CaAl2Se4 in I-42m; PBEsol; effective mass of electrons 0.23 m0
Cd$_{3}$Hg$_{2}$Te$_{5}$ in R3m; r²SCAN (remark: doubtful: the gap is so narrow that the bands may be inverted); effective mass of electrons 0.03 m0
AgAuCdSiS$_{4}$ in I$\bar{4}$; HISS; effective mass of electrons 0.22 m0
CaMg$_{3}$H$_{4}$P$_{4}$ in P2; r²SCAN (remark: doubtful: it relaxed to a cell whose proportions differ from the given one's by over 8%); effective mass of electrons 0.54 m0
GaAl$_{2}$BAs$_{4}$ in Amm2; LDA; effective mass of electrons 0.21 m0
Li$_{2}$Mg$_{2}$AlGaO$_{6}$ in C2; r²SCAN; effective mass of electrons 0.40 m0
LuNbS2O2 in C2; PBEsol; effective mass of electrons 0.82 m0
LiScRhP in F$\bar{4}$3m; PBEsol; effective mass of electrons 0.42 m0
Cd$_{3}$HgZn$_{2}$TeSe$_{5}$ in Cm; PBEsol (remark: doubtful: the gap is so narrow that the bands may be inverted); effective mass of electrons 0.03 m0
AuAlSnS$_{4}$ in I$\bar{4}$; SCAN+rVV10; effective mass of electrons 0.22 m0
Na$_{3}$ClBr$_{2}$ in P$\bar{3}$m1; WC; effective mass of electrons 0.34 m0
LiCuZnSnS$_{2}$Se$_{2}$ in P1; LDA; effective mass of electrons 0.11 m0
Ba$_{4}$Li$_{3}$AgAs$_{4}$ in Imm2; PBEsol (remark: doubtful); effective mass of electrons 0.36 m0
Bi$_{7}$AsS$_{12}$ in Pm; LDA; effective mass of electrons 0.62 m0
MgLuCuP$_{2}$ in P3m1; TASK; effective mass of electrons 0.39 m0
Ca$_{4}$AsSe$_{2}$Cl in I4/mmm; vdW-DF (remark: doubtful); effective mass of electrons 0.47 m0
Zn3BiI3 in Pm; MS-PBEl; effective mass of electrons 0.08 m0
CuAgCdSnS$_{2}$Te$_{2}$ in C2; mTASK; effective mass of electrons 0.12 m0
Zr$_{2}$Pt$_{2}$GeSn in R3m; r²SCAN; effective mass of electrons 0.96 m0
BaZnSi2N4 in I-4; rMGGAC; effective mass of electrons 0.34 m0
AgCuZnSiTe$_{4}$ in I$\bar{4}$; EV93; effective mass of electrons 0.09 m0
KMgBiBr$_{6}$ in P312; PBEsol (remark: doubtful); effective mass of electrons 0.87 m0
Rb$_{3}$GaP$_{2}$O$_{8}$ in C2/m; PBEsol; effective mass of electrons 0.50 m0
Ca$_{2}$ScAuO$_{6}$ in Fm$\bar{3}$m; vdW-DF3-opt1 (remark: doubtful); effective mass of electrons 0.50 m0
RbMg$_{4}$P$_{2}$Bi in R$\bar{3}$m; PBEsol; effective mass of electrons 0.11 m0
Y$_{2}$B$_{2}$O$_{4}$SeS in Cm; PBEsol; effective mass of electrons 1.33 m0
KClF$_{2}$ in R$\bar{3}$m; LDA; effective mass of electrons 1.25 m0
Hf$_{3}$Ge$_{3}$N$_{8}$ in R$\bar{3}$m; r²SCAN+D3(BJ); effective mass of electrons 0.51 m0
AlNbO$_{4}$ in P2/c; PBEsol; effective mass of electrons 1.34 m0
CaMgSi in F$\bar{4}$3m; PBEsol; effective mass of electrons 0.34 m0
Hg$_{5}$SSe$_{4}$ in R3m; HISS (remark: doubtful: the gap is so narrow that the bands may be inverted); effective mass of electrons 0.02 m0
In2AlGaAs2Sb2 in Pm; r²SCAN (remark: doubtful: the gap is so narrow that the bands may be inverted); effective mass of electrons 0.03 m0